First-principles data

DFT (PBEsol) predicts that K2Al2Po3Te (space group Fmm2) has an E_f of -0.6 eV per atom.